DFT results

(Mg, Ti) co-doped layered hexagonal AlN with 8.33% Mg and 8.33% Ti on the cation sites, layers held flat, lattice-matched in plane to wurtzite (0001), biaxially strained by 0%, one SQS supercell (Al40Mg4Ti4N48) by HSE06 on r2SCAN+rVV10 geometries (remark: not checked against measurements) => anion-aligned VBM shift from the wurtzite film 1.17 eV, anion-aligned CBM shift from the wurtzite film 0.17 eV